| Formula | Symmetry | Functional | Formation energy from the elements [eV atom⁻¹] |
|---|---|---|---|
| rhombohedral LaCeTiAlO₆ | R3, No. 146 | DFT (PBEsol) | -3.3 |